Computed values

- In4Ga4P2Sb3As3 in C2: PBE excess enthalpy over a mechanical mixture of Pmm2 In2Ga2PAs3 and Pmm2 In2Ga2PSb3 10.49 meV per atom